{"formula": "Ni₃O₄", "sg": "Fd3̄m", "case": "(3 1 1) facet, top layer 2 O (out of 3 O), then O", "xc": "DFT-r2SCAN", "WF [eV]": 5.27}